{"formula": "hafnon (hafnium(IV) silicate)", "case": "Hf vacancy (V_Hf), charge -3, spin 1/2, about Cs symmetry, nucleus: Hf with 8 O at 1.96 to 2.36 Å, 2.35 Å from the atom with the most spin", "xc": "r²SCAN on HSE06 geometries", "remark": "this charge is never the stable one", "spin density integrated over the atom's Voronoi cell [electrons]": -0.009}